- (010)-oriented InPd3Ba3 surface [Cmcm, no. 63], terminated by 2 Ba, with Pd beneath: r2SCAN outward relaxation of surface Ba atoms relative to the slab center -0.33 Å
- (010)-oriented Sn3TiO8 surface [Immm, no. 71], terminated by 2 O, with TiSn3O4 beneath: r2SCAN outward relaxation of surface O atoms relative to the slab center 0.05 Å